Simulation summary

Within rev-vdW-DF2, the bond-breaking step N<sub>2</sub>O* → NO* + N* on oxygen-precovered iridium (111), 9.7 O nm⁻² (1.03 nm² cell) (remark: this method missed its lab check on clean surfaces' barriers; the layer rearranges into a higher form than its reference, and a lower one may exist; the search may have missed a lower arrangement of the layer) is found to have a reaction barrier measured from the adsorbed reactant of 1.37 eV, a reverse reaction barrier with respect to separately adsorbed products of 0.74 eV and an E<sub>a</sub>,app (from the gas-phase reactant) of 1.15 eV.
Within optB88-vdW//rev-vdW-DF2, the reaction Ru(chd)(CO)3* → Ru(CO)3* + chd* on Ru(0001) precovered with 7.5 CO per nm² (1.59 nm² cell, chd: 1,3-cyclohexadiene) (remark: the same calculation in rev-vdW-DF2 missed its lab check on clean surfaces' barriers; the barrier may be too high, as the path starts above the reactants' lowest state; the path may rise further; only an estimate, as no saddle converged) is found to have a reaction barrier measured from the adsorbed reactant of 2.54 eV and an E<sub>a</sub>,app (from the gas-phase reactant) of -0.49 eV.
Within r²SCAN+rVV10//rev-vdW-DF2, the reaction Al(C2H5)3* → Al(C2H5)2* + C2H5* on Al-terminated RuAl(100) precovered with 1.9 dmbd per nm² (1.61 nm² cell, dmbd: 2,3-dimethylbutadiene) (remark: the same calculation in rev-vdW-DF2 missed its lab check on clean surfaces' barriers; the layer rearranges into a higher form than its reference, and a lower one may exist) is found to have a reaction barrier measured from the adsorbed reactant of 1.70 eV and an E<sub>a</sub>,app (from the gas-phase reactant) of 0.51 eV.
Within rev-vdW-DF2, the decomposition of surface-bound Mo(CH<sub>2</sub>CHCHCH<sub>2</sub>)<sub>3</sub> to surface-bound Mo(CH<sub>2</sub>CHCHCH<sub>2</sub>)<sub>2</sub>(CH<sub>2</sub>CHCHCH) and H on Mo(110) with 1.7 coadsorbed CH<sub>2</sub>CHCHCH<sub>2</sub> per nm² (1.75 nm² cell) (remark: this method missed its lab check on clean surfaces' barriers) is found to have a reaction barrier measured from the adsorbed reactant of 0.17 eV.
the reaction RhO(MeCp)* → Rh(MeCp)* + O* on Rh(100) was studied in optB88-vdW//rev-vdW-DF2 (remark: the same calculation in rev-vdW-DF2 missed its lab check; a bond is so stretched that an adsorbate may be little more than its pieces), where its reaction barrier measured from the adsorbed reactant equals 0.33 eV.
the reaction Cu(cyclo[CCHCHCHCH])(P(CH3)3)* → Cu(P(CH3)3)* + cyclo[CCHCHCHCH]* on Al/Cu-terminated η2-CuAl(001) (axes b < c < a) was studied in RPBE//rev-vdW-DF2, where its reaction barrier measured from the adsorbed reactant equals 0.76 eV.
Within rev-vdW-DF2, splitting of Al(CH<sub>3</sub>)* into Al* and CH<sub>3</sub>* on the Al-terminated (10-11) facet of Ni<sub>2</sub>Al<sub>3</sub> (remark: this method missed its lab check; the barrier may be too low, as DFT didn't follow the whole path) is found to have a reaction barrier measured from the adsorbed reactant of 0.72 eV.
Within optB88-vdW//rev-vdW-DF2, the bond-breaking step that turns adsorbed HfNF<sub>3</sub> into adsorbed HfNF<sub>2</sub> plus fluorine adatom on Hf/N-terminated HfN(100) (remark: the same calculation in rev-vdW-DF2 missed its lab check) is found to have a reaction barrier measured from the adsorbed reactant of 1.24 eV.